Simulation summary

Task: estimate the a mean-field microkinetic model on RPBE//rev-vdW-DF2 (worse than guessing on published processes) result for the thermal ALD cycle RuCl4 / purge / N2H4 / purge for Ru on Ru(0001) (doses: 10 Pa for 2 s then 100 Pa for 10 s, with 5 s purges) (remark: this model missed its lab check; depends on steps whose barriers are unknown; self-limited growth).
Answer: net Ru growth per cycle (400 °C) 0.56 atoms/nm²